| compound | symmetry | case | method | remark | result |
|---|---|---|---|---|---|
| HPbSeCl | C2/m, No. 12 | ε<sub>biax</sub> = +3% in the (001) plane | r2SCAN+rVV10 | - | energy relative to the unstrained cell 2.565 meV/atom; mean in-plane stress, positive in tension 0.592 GPa |
| SnSe<sub>2</sub> | I-42d, No. 122 | uniaxial [110] strain of -4.5% | AM05 | - | energy relative to the unstrained cell 1.914 meV/atom; uniaxial stress, positive in tension -0.377 GPa |
| BeTe | F-43m, No. 216 | +2.25% shear deformation between [110] and [001] | r²SCAN | - | energy relative to the unstrained cell 1.869 meV/atom; shear stress 1.175 GPa |
| Si | Ia-3 | -2.4% biaxial strain in the (001) plane, other dimensions held | HSE06 | - | energy relative to the unstrained cell 16.77 meV/atom; mean in-plane stress, positive in tension -6.449 GPa |
| wurtzite GaAs | - | ε<sub>biax</sub> = -0.5% in the (11-20) plane | PBEsol | - | energy relative to the unstrained cell 0.630 meV/atom; mean in-plane stress, positive in tension -0.763 GPa |
| MgZn4SSe4 | I-4m2 | -2% uniaxial strain along [001] | LDA | - | energy relative to the unstrained cell 1.277 meV/atom; uniaxial stress, positive in tension -0.895 GPa |
| Mo<sub>2</sub>CrMn<sub>3</sub> | R-3m, No. 166 | ε<sub>biax</sub> = -0.5% in the (0001) plane | MACE-MPA-0 (machine-learned potential) | - | energy relative to the unstrained cell 0.710 meV/atom; mean in-plane stress, positive in tension -1.779 GPa |
| HfPt<sub>2</sub>Au | I4/mmm, No. 139 | ε<sub>biax</sub> = -1% in the (001) plane | PET-MAD-S 1.6 (machine-learned potential) | - | energy relative to the unstrained cell 2.598 meV/atom; mean in-plane stress, positive in tension -2.471 GPa |
| Sr<sub>2</sub>RuH<sub>6</sub> | Fm-3m, No. 225 | ε<sub>biax</sub> = +3% in the (001) plane | r²SCAN | - | energy relative to the unstrained cell 7.981 meV/atom; mean in-plane stress, positive in tension 3.359 GPa |
| MgCu<sub>2</sub>SiSe<sub>4</sub> | Pmn2<sub>1</sub>, No. 31 | +2.4% axial strain along [010] at fixed cross-section | r2SCAN+D3(BJ)-ATM | - | energy relative to the unstrained cell 3.788 meV/atom; uniaxial stress, positive in tension 2.298 GPa |
| InVO<sub>4</sub>-V | - | ε<sub>biax</sub> = -1.5% in the (001) plane | BEEF-vdW | - | energy relative to the unstrained cell 4.342 meV/atom; mean in-plane stress, positive in tension -3.815 GPa |
| Y<sub>2</sub>GeO<sub>5</sub> | Cmc2<sub>1</sub>, No. 36 | (001) biaxial strain, ε<sub>∥</sub> = +2%, ε<sub>⊥</sub> = 0 | r²SCAN | - | energy relative to the unstrained cell 8.309 meV/atom; mean in-plane stress, positive in tension 4.696 GPa |
| InS | Pnnm, No. 58 | ε<sub>biax</sub> = -1% in the (100) plane | PBEsol | - | energy relative to the unstrained cell 0.887 meV/atom; mean in-plane stress, positive in tension -0.610 GPa |
| NbVO<sub>5</sub> | Ama2, No. 40 | ε<sub>biax</sub> = +1.2% in the (001) plane | MACE-MPA-0 (machine-learned potential) | - | energy relative to the unstrained cell 0.849 meV/atom; mean in-plane stress, positive in tension 0.526 GPa |
| CaPd<sub>2</sub>Sn | R-3m, No. 166 | uniaxial [1-100] strain of +4.5% | HSE06 | doubtful | energy relative to the unstrained cell 13.00 meV/atom |
| ilmenite-type ZnTiO<sub>3</sub> | R-3, No. 148 | ε<sub>biax</sub> = +2.4% in the (0001) plane | LDA+U | - | energy relative to the unstrained cell 15.18 meV/atom; mean in-plane stress, positive in tension 9.858 GPa |
| Ga<sub>3</sub>Al<sub>3</sub>TeSe<sub>2</sub>S<sub>3</sub> | P31m, No. 157 | ε<sub>biax</sub> = +1% in the (0001) plane | PET-OMat-S+D3(BJ) (machine-learned potential) | - | energy relative to the unstrained cell 1.747 meV/atom; mean in-plane stress, positive in tension 1.169 GPa |
| rhombohedral Sb | R-3m, No. 166 | ε<sub>biax</sub> = +0.5% in the (11-20) plane | SevenNet-l3i5 (machine-learned potential) | - | energy relative to the unstrained cell 0.304 meV/atom; mean in-plane stress, positive in tension 0.303 GPa |
| cubic Laves phase NbCo<sub>2</sub> | - | uniaxial [111] strain of +3% | SevenNet-0 (machine-learned potential) | - | energy relative to the unstrained cell 5.513 meV/atom; uniaxial stress, positive in tension 4.585 GPa |
| rock-salt PbTe | - | +3.6% axial strain along [111] at fixed cross-section | r2SCAN+rVV10 | - | energy relative to the unstrained cell 8.369 meV/atom; uniaxial stress, positive in tension 2.214 GPa |
| 2H-WSe2 | P63/mmc | +3.6% shear strain between [11-20] and [1-100] | rVV10 | - | energy relative to the unstrained cell 5.927 meV/atom; shear stress 2.448 GPa |
| Cs<sub>2</sub>SrCdCl<sub>6</sub> | Fm-3m, No. 225 | ε<sub>biax</sub> = +1.6% in the (110) plane | r2SCAN+D4 | - | energy relative to the unstrained cell 2.339 meV/atom; mean in-plane stress, positive in tension 0.710 GPa |
| K2Li2TiSe4 | C222 | +0.75% shear strain between [100] and [001] | CHGNet 0.3.0+D3(BJ) (machine-learned potential) | - | energy relative to the unstrained cell 0.027 meV/atom; shear stress 0.042 GPa |
| Na<sub>2</sub>InGaH<sub>4</sub> | Amm2, No. 38 | uniaxial [001] strain of +2.4% | PBEsol | - | energy relative to the unstrained cell 1.010 meV/atom; uniaxial stress, positive in tension 0.849 GPa |
| B20 CoSi | P2<sub>1</sub>3, No. 198 | +3% axial strain along [111] at fixed cross-section | r²SCAN | - | energy relative to the unstrained cell 11.60 meV/atom; uniaxial stress, positive in tension 11.32 GPa |
| 1T-HfS<sub>2</sub> | P-3m1, No. 164 | ε<sub>biax</sub> = +0.75% in the (0001) plane | LDA | - | energy relative to the unstrained cell 1.059 meV/atom; mean in-plane stress, positive in tension 1.289 GPa |
| wolframite-type ScTaO<sub>4</sub> | - | (010) biaxial strain, ε<sub>∥</sub> = +1.5%, ε<sub>⊥</sub> = 0 | r²SCAN | - | energy relative to the unstrained cell 7.433 meV/atom; mean in-plane stress, positive in tension 6.618 GPa |
| In | I4/mmm, No. 139 | uniaxial [001] strain of -1% | PBEsol | doubtful: the k-mesh, or the interpolation on it, may be too coarse | energy relative to the unstrained cell 0.486 meV/atom; uniaxial stress, positive in tension -0.508 GPa |
| AcSCl | F-43m | +1% biaxial strain in the (111) plane | r²SCAN | - | energy relative to the unstrained cell 1.319 meV/atom; mean in-plane stress, positive in tension 0.717 GPa |
| tetrarooseveltite (BiAsO<sub>4</sub>) | - | (110) biaxial strain, ε<sub>∥</sub> = -1.5%, ε<sub>⊥</sub> = 0 | PET-OMat-S (machine-learned potential) | - | energy relative to the unstrained cell 5.500 meV/atom; mean in-plane stress, positive in tension -4.702 GPa |
| YSc<sub>5</sub>AlN<sub>7</sub> | R3m, No. 160 | -3% axial strain along [1-100] at fixed cross-section | MACE-MPA-0 (machine-learned potential) | - | energy relative to the unstrained cell 13.17 meV/atom; uniaxial stress, positive in tension -12.60 GPa |
| Ti3MoSi2 | Fmm2 | +1% uniaxial strain along [010] | MACE-MPA-0 (machine-learned potential) | - | energy relative to the unstrained cell 1.013 meV/atom; uniaxial stress, positive in tension 2.145 GPa |